DFT results

Within r2SCAN, the 13 O atoms (those within 4 Å of the defect) at an O vacancy (charge 0; the missing O was bonded to 2 In and 2 Zn; nearest metals In at 1.4 Å, Zn at 2.0 Å, Zn at 2.0 Å, Zn at 3.3 Å and Ga at 3.3 Å) in a-InGaZnO4 model prepared by cooling at 270 K/ps (remark: not checked against measurements; a learned potential made the glass; the structure isn't a minimum in HSE06; includes a lasting rearrangement of the glass) is found to have a mean initial-state O 1s binding-energy shift (relative to the same atoms without the defect) of -0.03 eV.